Within r2SCAN molecular dynamics, the recoil ejection of CuF from the surface of clean Cu(111) surface after addition of 6.1 F/nm² (kick along the outward normal to the group CuF as a whole with ligands that it shared with its neighbours, which has 9 Cu-Cu and 2 F-Cu bonds to the surface and whose Cu lies 1.44 Å below the highest atom, 0.66 nm² cell at 0 K) (remark: not checked against measurements) is found to have an outward kinetic energy left to the CuF once it has escaped (estimated after a recoil of 5.445 eV) of 0.21 eV and an outward kinetic energy left to the CuF once it has escaped (estimated after a recoil of 7.269 eV) of 2.32 eV.